{"compound": "AcScPd2Ga2", "space_group": "P-3m1", "method": "r²SCAN", "interband imaginary permittivity ε″ at 0.5 eV": 64, "interband imaginary permittivity ε″ at 0.75 eV": 52, "interband imaginary permittivity ε″ at 1 eV": 31, "interband imaginary permittivity ε″ at 1.25 eV": 25, "interband imaginary permittivity ε″ at 1.5 eV": 19, "interband imaginary permittivity ε″ at 2 eV": 10}
{"compound": "CeMnIrO6", "space_group": "P-31c", "method": "r²SCAN+U", "magnitude of the Mn spin magnetic moment with spin-orbit coupling [μ_B]": 4.01, "magnitude of the Ir spin magnetic moment with spin-orbit coupling [μ_B]": 0.84, "magnitude of the O spin magnetic moment with spin-orbit coupling [μ_B]": 0.17, "total spin magnetic moment with spin-orbit coupling [μB per formula unit]": 2.17}
{"compound": "Ca2PdCu3Ge4", "space_group": "P-4m2", "method": "r²SCAN", "CIE 1976 lightness": 85, "a*": -4, "CIELAB b*": 27, "C*_ab": 27}
{"compound": "C8H8Br4", "space_group": "P21/c", "method": "r²SCAN + spin-orbit coupling", "spin-splitting energy ΔE (VB) [meV]": 0.00, "valence-band spin-splitting coefficient α [eV Å]": 0.00, "conduction band spin-splitting energy [meV]": 0.00, "conduction band spin splitting parameter α_c [eV Å]": 0.00}